{"compound": "CdCu2SiSe2Te2", "space_group": "Fmm2", "method": "DFT-LDA", "remark": "without LO-TO splitting", "top optical phonon [cm-1]": 379}
{"compound": "D022 Pd3Ta", "system": "+1.2% strain applied along the [100] axis", "method": "PET-MAD-S 1.6 (machine-learned potential)", "remark": "without LO-TO splitting", "top optical phonon [cm-1]": 209}
{"compound": "SnAg5", "space_group": "C2", "system": "-3% (100) biaxial strain, out-of-plane dimension fixed", "method": "r2SCAN meta-GGA", "remark": "without LO-TO splitting", "top optical phonon [cm-1]": 184}
{"compound": "CaPtCu2", "space_group": "R3m", "method": "HSE06 hybrid DFT", "remark": "without LO-TO splitting", "top optical phonon [cm-1]": 230}